Simulation summary

Formula  Symmetry  System  Theory  Result
HfMoN2  P-6m2  -  PW91  DOS near EF (about ±0.2 eV) 0.610 states/eV per atom; average electron speed at the Fermi level 2.816 10⁵ m/s
TiNi2Ga  Fm-3m  on the lattice of TiNi2Sn  DFT-PBEsol  DOS near EF (about ±0.2 eV) 0.909 states/eV per atom; average electron speed at the Fermi level 2.691 10⁵ m/s; polycrystalline shear modulus in the Voigt-Reuss-Hill approximation 30.76 GPa; VRH-averaged elastic modulus E 84.09 GPa; single-crystal elastic constant C11 128.5 GPa; single-crystal elastic constant C12 93.53 GPa